Task: estimate the r²SCAN-D4//rev-vdW-DF2 result for solid Ru(acac)3 (molecular crystal, space group P21/c, 4 formula units per primitive cell, an ordered model of a disordered crystal) (remark: the same calculation in rev-vdW-DF2 missed its lab check on differences between like compounds).
Answer: static energy of sublimation ΔE_sub, phonons and molecular vibrations excluded 138.1 kJ mol⁻¹, sublimation enthalpy ΔH_sub at 298 K 132.7 kJ mol⁻¹ and D4 term of the sublimation energy excluding zero-point and thermal effects 83.0 kJ mol⁻¹

Task: estimate the PBE0-D4//rev-vdW-DF2 result for the sublimation 1/2 Al2Br6(s) → AlBr3(g) (molecular crystal, space group P21/c, 2 formula units per primitive cell) (remark: the same calculation in rev-vdW-DF2 missed its lab check on differences between like compounds).
Answer: static energy of sublimation ΔE_sub, phonons and molecular vibrations excluded 115.7 kJ mol⁻¹ and sublimation enthalpy ΔH_sub at 298 K 110.9 kJ mol⁻¹

Q: What does r²SCAN-D4//rev-vdW-DF2 give for the sublimation 1/2 Ga2(C4H7O2)2(Et)4(s) → GaC8H17O2(g) (C4H7O2 has SMILES CC(=O)C(C)[O-]) (molecular crystal, space group P-1, 2 formula units per primitive cell, hypothetical packing copied from the Al analogue, an ordered model of a disordered crystal) (remark: the same calculation in rev-vdW-DF2 missed its lab check on differences between like compounds)?
A: The static energy of sublimation ΔE_sub, phonons and molecular vibrations excluded is 118.1 kJ mol⁻¹ and the enthalpy of sublimation at 298 K, estimated as the static sublimation energy minus 2RT is 113.2 kJ mol⁻¹.

Task: estimate the r²SCAN-D4//rev-vdW-DF2 result for the vaporization of solid NbOCl3 to NbOCl3(g) (1D chain structure, P-421m, 4 f.u. per primitive cell) (remark: the same calculation in rev-vdW-DF2 missed its lab check on differences between like compounds).
Answer: static energy of sublimation ΔE_sub, phonons and molecular vibrations excluded 115.5 kJ mol⁻¹, sublimation enthalpy ΔH_sub at 298 K 111.3 kJ mol⁻¹ and D4 term of the sublimation energy excluding zero-point and thermal effects 30.5 kJ mol⁻¹

Task: estimate the rev-vdW-DF2 result for solid In(CH2tBu)(acac)(Me) (CH2tBu has SMILES CC(C)(C)[CH2-]) (crystalline molecular solid, P21/c symmetry, primitive-cell Z = 4) (remark: this method missed its lab check on differences between like compounds; this functional's sublimation energies depend on the pseudopotentials).
Answer: static energy of sublimation ΔE_sub, phonons and molecular vibrations excluded 109.0 kJ mol⁻¹, sublimation enthalpy ΔH_sub at 298 K 103.5 kJ mol⁻¹, cohesive energy of the crystal relative to unrelaxed molecules 126.0 kJ mol⁻¹ and energy change on relaxing an isolated molecule from its crystal geometry -17.0 kJ mol⁻¹

Task: estimate the rev-vdW-DF2 result for solid Ga(C3H9As)I3 (C3H9As has SMILES C[As](C)C) (molecular crystal, space group P-1) (remark: this method missed its lab check on differences between like compounds; this functional's sublimation energies depend on the pseudopotentials).
Answer: static energy of sublimation ΔE_sub, phonons and molecular vibrations excluded 113.2 kJ mol⁻¹, sublimation enthalpy ΔH_sub at 298 K 108.8 kJ mol⁻¹, cohesive energy of the crystal relative to unrelaxed molecules 132.4 kJ mol⁻¹ and energy change on relaxing an isolated molecule from its crystal geometry -19.2 kJ mol⁻¹

Task: estimate the r²SCAN-D4//rev-vdW-DF2 result for solid C12H26Br2GeN2 (SMILES CC1C(C)[N](C(C)(C)C)[Ge]([Br])([Br])[N]1C(C)(C)C) (molecular crystal, space group P21/c, 4 formula units per primitive cell, hypothetical packing copied from the Si analogue, an ordered model of a disordered crystal) (remark: the same calculation in rev-vdW-DF2 missed its lab check on differences between like compounds).
Answer: static energy of sublimation ΔE_sub, phonons and molecular vibrations excluded 86.9 kJ mol⁻¹, enthalpy of sublimation at 298 K, estimated as the static sublimation energy minus 2RT 81.9 kJ mol⁻¹ and D4 term of the sublimation energy excluding zero-point and thermal effects 60.9 kJ mol⁻¹

Q: What does r²SCAN-D4//rev-vdW-DF2 give for solid Er(phen)(acac)3 (crystalline molecular solid, P21/c symmetry, primitive-cell Z = 4) (remark: the same calculation in rev-vdW-DF2 missed its lab check on differences between like compounds)?
A: The static energy of sublimation ΔE_sub, phonons and molecular vibrations excluded is 182.9 kJ mol⁻¹, the enthalpy of sublimation at 298 K, estimated as the static sublimation energy minus 2RT is 178.0 kJ mol⁻¹ and the D4 term of the sublimation energy excluding zero-point and thermal effects is 103.5 kJ mol⁻¹.